crystal; symmetry; method; result
BaSrLa2CoTe2O12; R3; PBEsol+DMFT; "largest lasting moment of a d shell in the paramagnet 2.857 μB; largest instantaneous moment of a d shell 2.886 μB"
Ti3Se5Te; R3; PBEsol+DMFT; "largest lasting moment of a d shell in the paramagnet 0.053 μB; largest instantaneous moment of a d shell 1.486 μB; mass enhancement of the quasiparticles 1.113"
V3Mn4Si; R-3m; PBEsol+DMFT; "largest lasting moment of a d shell in the paramagnet 0.351 μB; largest instantaneous moment of a d shell 1.933 μB; mass enhancement of the quasiparticles 1.413"
TaMoCo4; P-3m1; PBEsol+DMFT; "largest lasting moment of a d shell in the paramagnet 0.443 μB; largest instantaneous moment of a d shell 1.805 μB; mass enhancement of the quasiparticles 1.484"